Compound & Space group & Functional & Formation energy from the elements [eV per atom] \\
\hline
CoVO4 & Cmcm & DFT (r2SCAN) & -1.98 \\
orthorhombic K7AsS2 & Ibam, orthorhombic & HSE06+D3 & -0.92 \\
hexagonal NdPtPb & P-62m, hexagonal & DFT (r2SCAN) & -0.97 \\
monoclinic Bi2NiMn2O8 & C2/m, monoclinic & r2SCAN+U+rVV10 & -1.58 \\